{"formula": "gaseous BF2(OH2)", "case": "name: aquadifluoroboron", "xc": "ωB97X-D3(BJ)", "B Hirshfeld charge [e]": 0.11, "Hirshfeld atomic charge of each F [e]": -0.19, "Hirshfeld charge on the aqua ligand [e]": 0.27, "Hirshfeld spin population on the B atom": 0.74, "unpaired spin population on each fluorine from Hirshfeld analysis": 0.08, "Hirshfeld spin population on the aqua ligand": 0.11}
{"formula": "Ga-Zn-O in the amorphous phase (Ga:Zn at. ratio 1:5)", "case": "O atom (bonded to 2 Ga and 1 Zn; 2.74 Å from the defect) at an O vacancy (charge 0; the missing O was bonded to 1 Ga and 2 Zn; nearest metals Ga at 1.6 Å, Zn at 1.6 Å, Zn at 1.7 Å, Zn at 3.2 Å and Ga at 3.3 Å)", "xc": "LAK on r2SCAN geometries", "remark": "such values missed their lab check; a learned potential made the glass", "¹⁷O quadrupolar coupling constant C_Q [MHz]": 5.20}
{"formula": "gaseous B(SiMe3)Cl2", "case": "name: dichloro(trimethylsilyl)borane", "xc": "ωB97M-V//ωB97X-D3(BJ)", "proportion of the orbital losing an electron on vertical ionization that is not described by the free atoms' occupied shells [%]": 5, "r.m.s. radius of the orbital that loses an electron on vertical ionisation [Å]": 2.1}
{"formula": "hydroxylated m-HfO2(-111) slab with 2.3 singly coordinated and 2.3 bridge-bonded OH groups per nm² of surface", "case": "surface Hf atom (bonded to 6 O, and to O of the adsorbate; 1.6 Å below the adsorbate-free surface's top heavy atom) beside the adsorbed product of the step O-Hf(NEtMe)3* + H2O → O-Hf(NEtMe)2(OH)* + HNEtMe (earlier: Hf(NEtMe)4 binds at O-H and loses NEtMe as HNEtMe), surface coverage 0.76 nm⁻²", "xc": "r2SCAN+rVV10", "remark": "the product may have lower forms", "shortest Hf–O bond [Å]": 2.01, "Hf-O bond length (max) [Å]": 2.22, "distance from surface Hf to the bonded O atom of the adsorbate [Å]": 2.17}
{"formula": "a-InGaZnO (In:Ga:Zn = 2:1:2)", "case": "O atom (of a hydroxyl; neighbours Zn at 1.94 Å (which has 4 O), In at 2.06 Å (5 O); H at 0.979 Å; 0.98 Å from the defect) at interstitial H (charge +1; as a hydroxyl; nearest metals Zn at 2.5 Å, Zn at 2.5 Å, Zn at 2.5 Å, In at 2.6 Å and In at 2.7 Å), 1 eV broadening applied, energy calibrant: measured ZnO peak", "xc": "r2SCAN with half a core hole", "remark": "not checked against measurements; a learned potential made the glass; the structure isn't a minimum in HSE06", "peak absorption cross section at the oxygen K edge (1st peak out of 3) [Mb]": 0.82, "σ_peak (O K-edge, 2nd of 3 peaks) [Mb]": 1.10, "O K-edge absorption cross section at the 3rd of 3 peaks [Mb]": 0.97}
{"formula": "oxygen vacancy in amorphous Ga–Zn–O (Ga:Zn = 1:2)", "case": "mean over samples, Fermi level at the conduction band minimum, against ½O2", "xc": "HISS", "remark": "a learned potential made the glass; not checked against measurements", "E_form,min + E_mig (long-range), charge +2 [eV]": 5.68}
{"formula": "monoclinic Ga2O3", "case": "O_i defect, charge -1, spin 1/2, about Ci symmetry, nucleus: Ga with 6 O at 1.93 to 2.15 Å, 2.53 Å from the atom with the most spin, mean of 2 alike", "xc": "r2SCAN on HSE06 geometries", "remark": "this charge is never the stable one; the isotropic part lacks core polarization; in a test radical the isotropic part was over 25% off the all-electron value", "⁶⁹Ga isotropic hyperfine coupling [MHz]": -30.6, "axial hyperfine coupling constant b of ⁶⁹Ga (with A∥ = a + 2b) [MHz]": -0.87}
{"formula": "t-HfO2:Gd (P42/nmc) with 6.25% Gd on the cation sublattice and 1.56% charge-compensating V_O on the O sublattice", "case": "coherent with the (111) plane of the polar phase at -1% biaxial strain, in its own most stable orientation, one SQS supercell (Hf30Gd2O63)", "xc": "r2SCAN+rVV10", "remark": "the tetragonal cell is distorted, and is tetragonal only on average", "mass density [g/cc]": 10.379, "effective polar optical phonon frequency [1/cm]": 243}
{"formula": "bare hexagonal La2O3(0001)", "case": "Cl atom (bonded to 3 La of the surface) of the adsorbed product of the step MoO2Cl2 → MoO2Cl* + Cl*, coverage 0.83 per nm²", "xc": "r2SCAN ΔSCF on r2SCAN+rVV10 geometries", "remark": "its lab check passed, but had no case like this; the product may have lower forms; a little less sure, as it converged slowly", "binding energy E_b of the chlorine 2p3/2 level with respect to the vacuum level of the surface without adsorbates (calibrated to one measured line) [eV]": 203.16}
{"formula": "gaseous Nb(NMe2)2⁻", "case": "triplet, anion of: bis(dimethylamido)niobium", "xc": "r2SCAN-D4//ωB97X-D3(BJ)", "remark": "the singlet is spin-contaminated, so the true gap is probably about twice this", "singlet–triplet splitting ΔE_ST (singlet minus triplet, no ZPE) [eV]": 0.13}
{"formula": "aqueous [AlF4(H2O)2]⁻", "case": "octahedral, singlet", "xc": "ωB97M-V/SMD//B3LYP-D4 with no outer waters", "orbital energy of the HOMO [eV]": -11.552, "energy of the lowest unoccupied molecular orbital (which may be diffuse) [eV]": 0.632, "solvation free energy (continuum model) [kJ/mol]": -395.3, "dipole moment about the center of mass [D]": 14.15}
{"formula": "lone silver adatom on Ag(111)", "xc": "transition-state theory on PBEsol with r2SCAN+rVV10's prefactor", "remark": "the same calculation in r2SCAN+rVV10 missed its lab check on barriers; only a scale, as the barrier is under 3 kT", "rate constant k_hop(25 °C) per path, easiest direction [s⁻¹]": 9.4e+10, "rate constant k_hop(100 °C) per path, easiest direction [s⁻¹]": 1.6e+11, "rate constant k_hop(250 °C) per path, easiest direction [s⁻¹]": 2.9e+11, "rate constant k_hop(400 °C) per path, easiest direction [s⁻¹]": 4.1e+11}
{"formula": "beta-Si3N4", "sg": "P63/m", "case": "interstitial H next to interstitial O, charge +1, C1 symmetry, atom: the defect's H, with 1 O as neighbours", "xc": "r2SCAN meta-GGA", "on-site force constant along the stiffest axis (all other atoms fixed) [eV/Å²]": 42.2, "on-site IFC (intermediate axis, other atoms fixed) [eV/Å²]": 6.05, "smallest eigenvalue of the on-site force-constant matrix with all other atoms held fixed [eV/Å²]": 1.01, "decrease in harmonic zero-point energy on replacing hydrogen with deuterium [meV]": 91}
{"formula": "pair of neutral Br and Tc atoms in vacuum", "case": "zero of energy at infinitely separated atoms, lowest electronic state obtained", "xc": "scalar-relativistic Hartree-Fock", "remark": "not checked against measurements", "energy relative to the separated atoms at R = 0.7 Å [eV]": 721.7, "energy relative to the separated atoms at R = 0.8 Å [eV]": 451.6, "energy relative to the separated atoms at R = 0.9 Å [eV]": 289.6, "energy relative to the separated atoms at R = 1 Å [eV]": 187.4, "energy relative to the separated atoms at R = 1.1 Å [eV]": 121.6, "energy relative to the separated atoms at R = 1.2 Å [eV]": 79.55}
{"formula": "Si", "sg": "Fd-3m", "case": "ordered alloy with C on 1 of 8 Si sites, electrically neutral P-43m cell of Si7C, tensile test along [111], fully relaxed apart from the imposed strain", "xc": "DFT (PBEsol)", "true tensile stress σ at ε = 13.8% [GPa]": 18.8, "true tensile stress σ at ε = 15% [GPa]": 18.8, "true tensile stress σ at ε = 15.6% [GPa]": 18.2, "true tensile stress σ at ε = 16.2% [GPa]": 17.3, "true tensile stress σ at ε = 17.5% [GPa]": 15.4}
{"formula": "amorphous SiO2 with 4.1 OH/nm²", "case": "band of the O-H stretch of hydrogen-bonded OH bonded to Si (the lower in wavenumber of 2 such; one mode per cell) at the reacting site before the step O-SiHCl2* + H2O → O-SiHCl(OH)* + HCl (earlier: SiHCl3 binds at O-H and loses Cl as HCl), cell area 1.5 nm²", "xc": "r2SCAN+rVV10", "remark": "such values missed their lab check in r2SCAN+rVV10; one small patch, and a learned potential made the glass; rough for a hydrogen-bonded group", "anharmonic frequency (Morse estimate) [1/cm]": 3169}
{"formula": "bare Cu(111)", "case": "reaction SiMe2(nOct)(NMe2) → SiMe2(nOct)* + NMe2* (SiMe2(nOct)(NMe2) = (dimethylamino)dimethyl(octyl)silane), 1.48 nm² cell", "xc": "RPBE//r2SCAN+rVV10", "remark": "not checked against measurements", "reaction energy to the adsorbed products, relative to the separated reactants [eV]": 2.24}
{"formula": "zinc blende AlN with compensating vacancies on 4.17% of the cation sites and compensating vacancies on 4.17% of the N sites", "case": "stress-free, Al46N46 cell", "xc": "r2SCAN+rVV10", "a lattice parameter [Å]": 4.382}
{"formula": "gaseous SnMe(OMe)2", "case": "name: dimethoxo(methyl)tin", "xc": "binary-encounter-Bethe (BEB) theory on Hartree-Fock orbitals with an ωB97M-V threshold", "remark": "not checked against measurements", "⟨σ_ion v⟩ for Maxwellian electrons at kT_e = 2 eV [m³/s]": 4.1e-16, "⟨σ_ion v⟩ for Maxwellian electrons at kT_e = 3 eV [m³/s]": 2.9e-15, "⟨σ_ion v⟩ for Maxwellian electrons at kT_e = 5 eV [m³/s]": 1.9e-14, "⟨σ_ion v⟩ for Maxwellian electrons at kT_e = 10 eV [m³/s]": 9.9e-14}
{"formula": "InAs (F-43m) with Be on 3.12% of the In sites (5.6×10²⁰ cm⁻³)", "case": "periodic array of neutral dopants, at the undoped r2SCAN+rVV10 lattice, no spin-orbit coupling", "xc": "HSE06 on r2SCAN geometries", "remark": "not checked against measurements", "rms hole–impurity matrix element times supercell volume at momentum transfer 0.52 Å⁻¹, 0.24 eV from the band edge [eV Å³]": 39}
{"formula": "Al,Si-codoped polar orthorhombic (Pca2_1) HfO2 with Al on 12.5% and Si on 6.25% of the cation sites and compensating vacancies on 3.12% of the O sites", "case": "zero stress, one Hf26Al4Si2O62 special quasirandom structure (SQS)", "xc": "HSE06 hybrid DFT", "remark": "not checked against measurements; the polar phase is strongly distorted", "calculated E_g (counting any defect levels) [eV]": 5.56}
{"formula": "F-atom loss on electron ionization of gaseous AlOF2 (products: AlOF⁺ + F + 2 e⁻)", "xc": "ωB97M-V//ωB97X-D3(BJ)", "remark": "not checked against measurements", "thermochemical threshold at 0 K [eV]": 15.17}
{"formula": "InGaZnO4 in the amorphous state", "case": "O atom (bonded to 3 Ga; 3.65 Å from the defect) at interstitial H (charge +1; as a hydroxyl; nearest metals Ga at 2.4 Å, Ga at 2.6 Å, In at 2.7 Å, In at 2.8 Å and In at 2.8 Å)", "xc": "LAK on r2SCAN geometries", "remark": "such values missed their lab check; a learned potential made the glass", "¹⁷O quadrupolar coupling constant C_Q [MHz]": 4.25}
{"formula": "wurtzite Al0.67Sc0.33N(0001) capacitor with B-terminated ZrB2(0001) electrodes under short-circuit boundary conditions", "case": "single-domain ordered alloy film of 8 cation planes, less abundant cation in zigzag chains, atomically sharp contacts to AlB2-type ZrB2 strained to the film", "xc": "r2SCAN+rVV10", "remark": "not checked against measurements", "out-of-plane polarisation at the film centre normalised to the bulk value [%]": 107}